compound; symmetry; theory; atomic volume [A^3/atom]
CsSrVS4; P21/m, #11; r2SCAN+rVV10; 28.4
IrCu5Ga2; Pbam; r2SCAN; 12.5
RaGd2PdO5; P4/mbm; r2SCAN; 14.6
Zr2IrAu; P4/mmm, #123; r2SCAN; 18.6
La8In2Sn; Immm; r2SCAN; 33.9
gamma-sodium aluminum dioxide; -; r2SCAN; 12.4
ordered CuTe0.5Se0.5; R3m, #160; r2SCAN; 22.4
Li2ScSbO; P4/mmm, #123; r2SCAN; 14.9